ωB97X-D3(BJ) predicts that gaseous Fe(CO)4(OH2)⁻ (doublet, in loosely held pieces, anion of: aquatetracarbonyliron) has a stockholder (Hirshfeld) charge on Fe of -0.15 e and an integrated spin density on the Fe atom (Hirshfeld partitioning) of 0.82.
ωB97X-D3(BJ) predicts that gaseous FeCl(CO)4⁺ (singlet, cation of: tetracarbonylchloroiron) (remark: a ground state's spin is unsure) has a stockholder (Hirshfeld) charge on Fe of 0.18 e, a stockholder (Hirshfeld) charge on Cl of -0.08 e, a minimum Hirshfeld charge on a single CO ligand of 0.22 e and a most positive Hirshfeld fragment charge of any coordinated CO of 0.23 e.
ωB97X-D3(BJ) predicts that gaseous FeF3⁻ (quintet, anion of: iron trifluoride) has a stockholder (Hirshfeld) charge on Fe of 0.28 e, a Hirshfeld net atomic charge on each fluorine of -0.43 e, an integrated spin density on the Fe atom (Hirshfeld partitioning) of 3.65 and a Hirshfeld spin population per F atom of 0.12.
ωB97X-D3(BJ) predicts that gaseous Fe(iPr-amd)⁺ (quintet, cation of: (N,N'-diisopropylacetamidinato)iron) has a stockholder (Hirshfeld) charge on Fe of 0.71 e, a Hirshfeld charge on the N,N'-diisopropylacetamidinato ligand of 0.29 e, an integrated spin density on the Fe atom (Hirshfeld partitioning) of 3.61 and a Hirshfeld spin population on the N,N'-diisopropylacetamidinato ligand of 0.39.